{"compound": "substitutional Mn on Al sites at the Σ3 (112)[11̄0] STGB in CsCl-structured NiAl", "system": "1.24 solutes per nm² of boundary", "method": "LDA + Landauer transport", "remark": "the same calculation in r2SCAN missed its lab check on pure metals' clean boundaries; what a magnetic solute adds depends strongly on the functional; may not be converged", "solute-induced increase in specific grain boundary resistance [fΩ m²]": 0.082, "resistance-area product [fΩ m²]": 0.356, "mean electron reflectance [%]": 27.2, "area-normalized Landauer conductance [×10¹⁵ S/m²]": 0.7654}
{"compound": "B at the (11-21)[1-100] symmetric tilt grain boundary in hcp Ru", "system": "interstitial, 2.39 solute atoms per nm²", "method": "r²SCAN + Landauer transport", "remark": "this method missed its lab check on pure metals' clean boundaries; may not be converged", "solute-induced increase in specific grain boundary resistance [fΩ m²]": 0.15, "resistance-area product [fΩ m²]": 0.546, "mean electron reflectance [%]": 46.1, "area-normalized Landauer conductance [×10¹⁵ S/m²]": 0.8444}
{"compound": "interstitial H at the asymmetric 52.2° grain boundary (3 -4 0)/(2 -11 10) (Σ75) in bcc Mo", "system": "site ranked 3 of 210 from the most stable by a learned potential, 0.67 solute atoms per nm²", "method": "LAK + Landauer transport", "remark": "the same calculation in r2SCAN missed its lab check on pure metals' clean boundaries", "solute-induced increase in specific grain boundary resistance [fΩ m²]": 0.005, "resistance-area product [fΩ m²]": 1.00, "mean electron reflectance with the (3 4̄ 0) grain as the incident side [%]": 53.7, "mean electron reflectance with the (2 1̄1 10) grain as the incident side [%]": 52.9, "area-normalized Landauer conductance [×10¹⁵ S/m²]": 0.5308}
{"compound": "S at the Σ13 (510)[001] symmetric tilt grain boundary in fcc Cu", "system": "substituting for Cu, 3.07 solute atoms per nm²", "method": "LAK + Landauer transport", "remark": "the same calculation in r2SCAN missed its lab check on pure metals' clean boundaries; may not be converged", "solute-induced increase in specific grain boundary resistance [fΩ m²]": 0.361, "resistance-area product [fΩ m²]": 0.477, "mean electron reflectance [%]": 34.9, "area-normalized Landauer conductance [×10¹⁵ S/m²]": 0.7331}
{"compound": "Ru-site S in the Σ5 (310)/[001] symmetric tilt GB of RuAl with the CsCl structure", "system": "3.55 solutes per nm² of boundary", "method": "r²SCAN + Landauer transport", "remark": "this method missed its lab check on pure metals' clean boundaries; the solute changed the boundary's structure; may not be converged", "solute-induced increase in specific grain boundary resistance [fΩ m²]": 0.040, "resistance-area product [fΩ m²]": 2.43, "mean electron reflectance [%]": 76.1, "area-normalized Landauer conductance [×10¹⁵ S/m²]": 0.3128}
{"compound": "Ru at the Σ5 (210)[001] symmetric tilt grain boundary in fcc Rh", "system": "substituting for Rh, 6.19 solute atoms per nm²", "method": "LAK + Landauer transport", "remark": "the same calculation in r2SCAN missed its lab check on pure metals' clean boundaries; may not be converged", "solute-induced increase in specific grain boundary resistance [fΩ m²]": 0.128, "resistance-area product [fΩ m²]": 0.430, "mean electron reflectance [%]": 50.5, "area-normalized Landauer conductance [×10¹⁵ S/m²]": 1.175}
{"compound": "Si substituting for Ti at the asymmetric 82° grain boundary (-1 3 -2)/(-1 0 1) in C54 TiSi2", "system": "lowest arrangement found, 2.48 antisite atoms per nm², with a the shortest axis and c the longest", "method": "PBEsol + Landauer transport", "remark": "the same calculation in r2SCAN missed its lab check on pure metals' clean boundaries; includes any change in the boundary's own structure", "solute-induced increase in specific grain boundary resistance [fΩ m²]": 0.24}
{"compound": "Ti at the Σ11 (113)[1-10] symmetric tilt grain boundary in fcc Ir", "system": "substituting for Ir, 2.72 solute atoms per nm²", "method": "PBEsol with spin–orbit coupling + Landauer transport", "remark": "the same calculation in r2SCAN missed its lab check on pure metals' clean boundaries; the solute hardly binds there; the solute's site lies off the boundary plane; may not be converged", "solute-induced increase in specific grain boundary resistance [fΩ m²]": 0.184, "resistance-area product [fΩ m²]": 0.513, "mean electron reflectance [%]": 49.8, "area-normalized Landauer conductance [×10¹⁵ S/m²]": 0.9720}
{"compound": "Ta substituting for Co at the Σ11 (113)[11̄0] symmetric tilt grain boundary in fluorite CoSi₂", "system": "1.07 solutes per nm² of boundary", "method": "PBEsol + Landauer transport", "remark": "the same calculation in r2SCAN missed its lab check on pure metals' clean boundaries; may not be converged", "solute-induced increase in specific grain boundary resistance [fΩ m²]": 0.35, "resistance-area product [fΩ m²]": 2.23, "mean electron reflectance [%]": 64.3, "area-normalized Landauer conductance [×10¹⁵ S/m²]": 0.2891}
{"compound": "Ru on the Sc site at the Σ5 (310)[001] symmetric tilt grain boundary of L1_2 Al₃Sc", "system": "0.95 solutes per nm² of boundary", "method": "r²SCAN + Landauer transport", "remark": "this method missed its lab check on pure metals' clean boundaries; may not be converged", "solute-induced increase in specific grain boundary resistance [fΩ m²]": 0.3, "resistance-area product [fΩ m²]": 2.09, "mean electron reflectance [%]": 54.8, "area-normalized Landauer conductance [×10¹⁵ S/m²]": 0.2620}